| crystal | symmetry | case | theory | remark | formation energy per atom [eV/atom] |
|---|---|---|---|---|---|
| Ni6 Ta1 V1 | Pmm2 | SL with (m, n) = (1, 1) | PET-OMat-S (machine-learned potential) | - | -0.29 |
| Nb1 Ru3 | P63/mmc | - | MACE-MPA-0 (machine-learned potential) | - | -0.15 |
| SrNiPtGe | P2/m | 1 + 1 superlattice | r2SCAN meta-GGA | - | -0.61 |
| Al1 Ga2 Sb1 Se4 Te2 | R3m | SL with (m, n) = (1, 1) | PET-OMAD-S+D3(BJ) (machine-learned potential) | - | -0.34 |
| Ga2 La2 N2 Pd1 Pt1 | P-4m2 | SL with (m, n) = (1, 1) | DFT (PBEsol) | - | -1.04 |
| ZnCoPd6 | P-3m1 | 2 + 2 superlattice | SevenNet-l3i5 (machine-learned potential) | - | -0.14 |
| Na2 S1 Se1 Sr1 | P3m1 | SL with (m, n) = (3, 3) | SOGGA | - | -1.40 |
| Cd2 K2 O4 Rb1 Tl1 | P4mm | SL with (m, n) = (1, 1) | vdW-DF-cx | doubtful: it includes the strain energy of another functional's geometry | -1.10 |
| Rh6 Sb1 Ta1 | P4/mmm | SL with (m, n) = (2, 2) | SevenNet-0 (machine-learned potential) | - | -0.45 |
| Bi1 Li2 Sb1 Sr2 Te6 | Pm | SL with (m, n) = (1, 1) | DFT (PBEsol) | - | -0.84 |
| Ta5Ru | Cmmm | - | DFT (PBEsol) | - | -0.17 |
| Cs2 S4 Se1 Te1 | P1 | - | DFT (PBEsol) | - | -0.57 |
| Ir2 Rh2 Ta1 Ti1 Zn2 | P-4m2 | SL with (m, n) = (1, 1) | DFT (PBEsol) | - | -0.65 |
| Ca1 Cl1 S1 Tl1 | - | nanosheet | DFT-LDA | doubtful: it includes the strain energy of another functional's geometry | -1.62 |
| Bi4Se2S | R-3m | - | DFT-LDA | doubtful: it includes the strain energy of another functional's geometry | -0.27 |
| Ge1 Si1 Ti1 Zr1 | Pmmm | SL with (m, n) = (1, 1) | DFT (PBEsol) | - | -0.58 |
| Cu4 Gd1 Sc1 | Pmna | SL with (m, n) = (2, 2) | r2SCAN meta-GGA | - | -0.20 |
| Ta1 W3 | Immm | - | PET-OMAD-S (machine-learned potential) | - | -0.07 |
| Cu3Ni3C2 | R-3 | 2 + 2 superlattice | PET-OMat-S (machine-learned potential) | - | 0.29 |
| CaMgLa2Ga8 | P-4m2 | 1 + 1 superlattice | DFT (PBEsol) | - | -0.44 |
| Cu3 Ni3 Sn2 | P-6m2 | SL with (m, n) = (1, 1) | PET-OMat-S (machine-learned potential) | - | -0.09 |
| Ir3 Mn1 | P63/mmc | - | TM | not the ground state; doubtful: it includes the strain energy of another functional's geometry | -0.12 |
| BaSrMg2O8 | C2 | 2 + 2 superlattice | HSE06 hybrid DFT | - | -1.68 |
| Co1 Nb2 | I4/mcm | - | r2SCAN meta-GGA | - | -0.11 |